Calculated properties

compound; symmetry; case; method; remark; result
Ba3SrTi4O12; #107; O-site vacancy, site 8c at 0.25 0.25 0.48; HSE; "further charges may be stable; By its imaginary polar vibration the perfect crystal would distort at 0 K, and these numbers are for the undistorted form"; "(+1/+2) double donor level above the valence band 3.38 eV; (+1/+2) double donor level below the conduction band 0.09 eV"
rhombohedral perovskite LaAlO3; -; N-vacancy pair (N_O–V_Al); r²SCAN; the host may rearrange around v_Al(-1); E_bind (energy released on pairing) for (N_O-V_Al)^{+2} from N_O^{+3} + V_Al^{-1} 6.01 eV